At the r2SCAN+rVV10 level, RbMn<sub>2</sub>SbS (I4mm) shows an atomic volume of 26 Å³/atom.
According to r²SCAN, NbCuSi2 (P4/nmm) has an atomic volume of 14 Å³/atom.